Calculated properties

compound; space group; system; functional; remark; result; expt.
CaAg2; Imma, No. 74; ε_biax = +1.5% in the (010) plane; DFT (r2SCAN); -; lowest zone-centre optic mode frequency (negative when imaginary) 58.15 cm-1; -
SrGa4O7; C2/c, No. 15; +0.8% axial strain in the [001] direction; DFT (PBEsol); -; lowest zone-centre optic mode frequency (negative when imaginary) 71.96 cm-1; -
Ca3CoC4; C2/m, No. 12; -; DFT (PBEsol); -; lowest zone-centre optic mode frequency (negative when imaginary) 79.64 cm-1; -
V2Mo; P-3m1; -; DFT (PBEsol); -; "lowest zone-centre optic mode frequency (negative when imaginary) 221.4 cm-1; e-ph resistivity at 300 K (I ∥ ab) 14.05 uOhm cm; phonon-limited resistivity along the c axis at 300 K 15.94 uOhm cm; λ 0.538; electronic mean free path at T = 300 K 4.610 nm"; -
Mg3GeN3; R-3, No. 148; -; PET-MAD-S 1.6 (machine-learned potential); -; lowest zone-centre optic mode frequency (negative when imaginary) 107.7 cm-1; -
Ti3AlC; Pm-3m, No. 221; +2.25% axial strain in the [110] direction; SevenNet-l3i5 (machine-learned potential); -; lowest zone-centre optic mode frequency (negative when imaginary) 156.1 cm-1; -
Mo3Ir; Pm-3n; at 7.5 GPa; BEEF-vdW; -; lowest zone-centre optic mode frequency (negative when imaginary) 88.56 cm-1; -
NaAlS2; C2/c, No. 15; -; hybrid DFT (HSE06); -; lowest zone-centre optic mode frequency (negative when imaginary) 73.57 cm-1; -
ilmenite-type MgGeO3; R-3; -2% uniaxial strain along [0001]; DFT (r2SCAN); -; "lowest zone-centre optic mode frequency (negative when imaginary) 208.7 cm-1; average electronic part of the relative permittivity 3.388; long-wavelength index of refraction (isotropic average) 1.841; signed birefringence (n_ε − n_ω) -0.092"; unstrained MgGeO3 (phase not stated): refractive index 1.759 (at 589 nm, greatest principal value)
AgCd2GaTe4; I-42m, No. 121; -; DFT (r2SCAN); -; "lowest zone-centre optic mode frequency (negative when imaginary) 32.40 cm-1; directionally averaged lattice thermal conductivity κ_L at 300 K 2.490 W/m·K; basal-plane (⊥ c) lattice thermal conductivity at T = 300 K 2.445 W/m·K; κ_L along the c axis at 300 K 2.579 W/m·K; directionally averaged lattice thermal conductivity at 300 K without isotope scattering 2.507 W/m·K"; -
VCu3; Pm-3m, No. 221; -; WC; -; lowest zone-centre optic mode frequency (negative when imaginary) 170.4 cm-1; -
Ni3Sn4; C2/m, No. 12; pressure: 10 GPa; PET-OMat-S (machine-learned potential); -; lowest zone-centre optic mode frequency (negative when imaginary) 101.9 cm-1; -
Sr2IrCd; Cm, No. 8; ε_biax = +1.5% in the (001) plane; DFT (PBEsol); -; lowest zone-centre optic mode frequency (negative when imaginary) 78.68 cm-1; -
WTiAl10; P312, No. 149; -; hybrid DFT (HSE06); -; lowest zone-centre optic mode frequency (negative when imaginary) 129.4 cm-1; -
TeO2; P42/mbc; -; CHGNet 0.3.0+D3(BJ) (machine-learned potential); doubtful: it relaxed to a cell whose proportions differ from the given one's by over 8%; lowest zone-centre optic mode frequency (negative when imaginary) -113.2 cm-1; -
Ta2P3; P-6m2, No. 187; keeping the Mo2P3 lattice; HSE12s; -; lowest zone-centre optic mode frequency (negative when imaginary) 120.5 cm-1; -